PbCd₄Te₄Se (Imm2, no. 44)
functional: GGA-PBEsol
remark: doubtful: the cell and its end members may not have kept one structure
energy of mixing ΔE_mix (reference states: PbCd₄Te₅ and PbCd₄Se₅, both in space group Imm2): -0.509 meV per atom